Calculated properties

Formula  Case  Functional  Remark  Result
reaction Ru(CH2CHCHCH2)(PhEt)* → Ru(PhEt)* + CH2CHCHCH2* on Ru(0001) precovered with 5.0 O per nm²  1.59 nm² cell, PhEt: ethylbenzene  r2SCAN+rVV10//rev-vdW-DF2  the same calculation in rev-vdW-DF2 missed its lab check on clean surfaces' barriers; the barrier may be far too high, as the path may not begin at the reactant's lowest pose; DFT didn't follow the whole path  transition-state level on the energy profile, with the gas-phase reactant as zero -1.85 eV; coverage-induced shift of the transition-state energy from its clean-surface value, both relative to the gas phase 1.60 eV
dissociation of adsorbed CH₃CH₂I into adsorbed C₂H₅ and I on CH₂CHCHCH₂-precovered Mo(110) (1.8 CH₂CHCHCH₂ per nm²)  1.12 nm² cell  r2SCAN+rVV10//rev-vdW-DF2  the same calculation in rev-vdW-DF2 missed its lab check on clean surfaces' barriers; the layer has a lower arrangement that the search missed; any barrier to entering the layer is left out; the saddle is mainly another motion than the bond's breaking; further bonds break past the saddle  transition-state level on the energy profile, with the gas-phase reactant as zero -1.19 eV